First-principles data

[DFT-r2SCAN] Ba2MgSe2Cl2 (I4/mmm): hole mass (harmonic mean over directions) = 0.700 m_e